{"compound": "OSG network (SiCOH) of composition Si22C22O33H66 with as many CH3 groups as silicon atoms", "system": "one Xe atom, transition-state structure in one cell's limiting constriction, whose centre lies 1.92 Å from the nearest atom of the undistorted network, shortest contact 2.77 Å from guest Xe to host H", "method": "r2SCAN+rVV10", "remark": "the glass is a bond-switching model", "QTAIM charge of Xe [e]": 0.04, "displacement of the most displaced atom of the amorphous host [Å]": 3.05, "distortion energy of the glass matrix [eV]": 0.93}
{"compound": "amorphous Al2O3 surface at a coverage of 7.2 OH per nm²", "system": "C atom (bonded to 3 H and N; one of 3 alike) of intact adsorbed NMe3, areal coverage of 0.90 per square nanometer", "method": "HSE06 ΔSCF on r2SCAN+rVV10 geometries", "remark": "one small patch, and a learned potential made the glass; the surface is metastable, as it has a lower form", "binding energy E_b of the carbon 1s level with respect to the vacuum level of the surface without adsorbates (calibrated to one measured line) [eV]": 291.23}
{"compound": "O at an interstitial site in amorphous In-Ga oxide (In:Ga = 3:1 at. ratio)", "system": "at a site where it relaxes in charge state 0 to a peroxide ion, with O–In bonds of 2.12 and 2.24 Å on one O and 2.20 and 2.28 Å on the other", "method": "DD-PBE0", "remark": "a learned potential made the glass; not checked against measurements, and a related check on crystals missed; one site in one model", "E_c − ε(0/2-) [eV]": 0.80, "ε(0/2-) − E_v [eV]": 2.19}
{"compound": "3C-SiC (F-43m) with B on 3.12% of the Si sites (1.5×10²¹ cm⁻³)", "system": "periodic array of neutral dopants, at the undoped r2SCAN lattice", "method": "DFT-r2SCAN", "remark": "not checked against measurements", "⟨Δa/a⟩ expected on full cell relaxation [%]": -0.315, "linear lattice dilation per unit dopant density [Å^3]": -2.08, "calculated E_g(strained) − E_g(unstrained) for the dopant-induced lattice strain alone [eV]": -0.006}
{"compound": "substrate-free 1L-SnO with one adsorbed Au atom", "method": "r2SCAN+rVV10+SOC", "remark": "such values missed their lab check", "ε(0/1-) − E_v [eV]": 1.68, "E_c − ε(0/1-) [eV]": 1.73, "ε(0/-1) vs. vacuum [eV]": -4.18, "ε(1-/2-) − E_v [eV]": 4.09, "E_c − ε(1-/2-) [eV]": -0.68, "ε(-1/-2) vs. vacuum [eV]": -1.77}
{"compound": "decomposition of surface-bound Ru(CO)2 to surface-bound Ru(CO) and CO on aluminum-terminated RuAl(100)", "method": "r2SCAN+rVV10//rev-vdW-DF2", "remark": "this method puts whole depositions too far uphill", "reaction energy E_rxn, non-interacting separate adsorbates [eV]": 1.65}
{"compound": "gaseous AlF3(NHMe2)", "system": "name: (dimethylamine)trifluoroaluminium", "method": "ωB97X-D3(BJ)", "ZPE [eV]": 2.852}
{"compound": "monoclinic HfO2", "system": "Ta–C complex (Ta_Hf–C_O), charge state -1, 4-fold coordinated O site, C1 symmetry", "method": "DFT-r2SCAN", "length of the defect's C-Ta bond [Å]": 1.959, "total spin magnetic moment [μ_B]": 0}